We ran r²SCAN on a (001) slab of Zn5SeS4 [I-4m2] (half a layer of Zn termination above S, Zn, S, Zn, S, Zn and Se and, on the other side, half a layer of Zn termination above S, Zn and Se) and found that its mean surface energy is 0.77 J/m² and its mean tensile surface stress averaged over directions is -0.4 N/m. We ran r²SCAN on a (10-11) slab of P3-type VNaS2 (S termination above V and, on the other side, S termination above Na and V) and found that its mean surface energy is 0.67 J/m² and its mean tensile surface stress averaged over directions is 0.8 N/m. We ran r²SCAN on a (0001) slab of Ho-Ag-Sn compound HoAgSn [P63mc] (half a layer of Ho termination above Ag and, on the other side, half a layer of Ho termination above Sn) and found that its mean surface energy is 1.37 J/m² and its mean tensile surface stress averaged over directions is -0.2 N/m. We ran r²SCAN on a (001) slab of Mo2CoB2 (molybdenum cobalt boride) [Immm] (half a layer of Mo termination above Mo and, on the other side, half a layer of Mo termination above CoB2) and found that its mean surface energy is 3.91 J/m² and its mean tensile surface stress averaged over directions is 2.5 N/m. We ran r²SCAN on a (11-20) slab of La3MnAlS7 (lanthanum manganese aluminum sulfide) [P63] (La termination above LaS2) and found that its mean surface energy is 0.77 J/m², its filled surface states above valence top is 0.24 eV and its mean tensile surface stress averaged over directions is 0.3 N/m. We ran r²SCAN on a (100) slab of Hf-Mn-Zn compound Hf2MnZn [P4/mmm] (2 Hf termination above MnZn and, on the other side, MnZn termination above 2 Hf) and found that its mean surface energy is 2.43 J/m² and its mean tensile surface stress averaged over directions is 1.9 N/m. We ran r2SCAN+rVV10 on a (011) slab of Cu2SiTe3 [Imm2] (half a layer of Cu termination above Te and Si and, on the other side, half a layer of Cu termination above Te and Cu) and found that its mean surface energy is 0.52 J/m² and its mean tensile surface stress averaged over directions is 0.0 N/m. We ran r²SCAN on a (10-11) slab of C14 zirconium dialuminide (half a layer of Zr termination above 2 Al and, on the other side, half a layer of Zr termination above ZrAl) and found that its mean surface energy is 1.82 J/m² and its mean tensile surface stress averaged over directions is 2.1 N/m. When a (0001) slab of Tb5Si3B [P63/mcm] (Tb3Si3 termination above Tb2B and, on the other side, Tb2B termination above Tb3Si3) is calculated with r²SCAN, the mean surface energy is 1.17 J/m² and the mean tensile surface stress averaged over directions is -0.4 N/m. We ran r2SCAN+rVV10 on a (110) slab of Ag2SnSe3 (silver tin selenide) [Imm2] (Ag termination above Se and Ag and, on the other side, Se termination above Sn) and found that its mean surface energy is 0.43 J/m² and its mean tensile surface stress averaged over directions is 0.2 N/m. When a (001) slab of LaIrAs (lanthanum iridium arsenide) [I41md] (half a layer of La termination above As and, on the other side, half a layer of La termination above Ir) is calculated with r²SCAN, the mean surface energy is 1.47 J/m² and the mean tensile surface stress averaged over directions is -0.6 N/m. We ran r²SCAN on a (0001) slab of Ta5Al3C (tantalum aluminum carbide) [P63/mcm] (Ta2C termination above Ta3Al3 and, on the other side, Ta3Al3 termination above Ta2C) and found that its mean surface energy is 2.87 J/m² and its mean tensile surface stress averaged over directions is 1.0 N/m.